Computed values

compound, system, method, remark, result
Si(110) with a monolayer of H (one on each outermost Si atom), "etch step (*Si)(*SiH)2Si(OH) + H2O2(g) → (*Si)(*SiH)Si(OH)2 + *SiH(OH) (H2O2 breaking the Si-Si chain bond), 1.25 nm² cell", r²SCAN+rVV10, -, "change in the cell's outward dipole (after the step, with any gaseous product gone, from the surface before the step) 0.15 e Å"
clean AlAs(001)-c(4×4)β, "reaction Si2H6(g) → SiH3* + SiH3* (dissociative adsorption) at the two atoms of one dimer (bare As and bare As), the dimer is the middle one of its block, 1.28 nm² cell", r²SCAN+rVV10, -, "change in the cell's outward dipole (at the transition state, from the surface before the step) 0.00 e Å"
"hydroxylated α-cristobalite SiO2(101) (4.9 OH/nm², single silanols)", "etch step (*CH2)2(*O)SiF + HF(g) + H2O(g) → (*CH2)2SiF2 + *OH + H2O(g) (HF breaking the Si-O back bond, with H2O as the proton's relay; CH2 in place of two of the site's O neighbours), 1.63 nm² cell", r²SCAN+rVV10, -, "change in the cell's outward dipole (after the step, with any gaseous product gone, from the surface before the step) -0.08 e Å"
amorphous Si3N4 with 4.3 NH2 and 4.3 NH per nm², "etch step (*N)2SiF2 + HCl(g) → (*N)SiClF2 + *NH (HCl breaking the Si-N back bond; once the site has reacted with 1 HF), at the Si that starts bonded to F at 1.59, F at 1.60, N at 1.71 and N at 1.73 Å, whose 1.71 Å bond breaks, 1.16 nm² cell", r²SCAN+rVV10, "one patch of a glass that a learned potential made; one site of one small amorphous model; the saddle covers only a later part of the step; the saddle may be that of another motion; the surface is metastable, as it has a lower form", "change in the cell's outward dipole (at the transition state, from the surface before the step) -0.47 e Å; Hirshfeld charge of the reacting N atom (at the transition state) -0.24 e; Hirshfeld charge of the reacting Si atom (at the transition state) 0.51 e; Hirshfeld charge of the reacting Cl atom (at the transition state) -0.29 e; Hirshfeld charge of the reacting H atom (at the transition state) 0.10 e"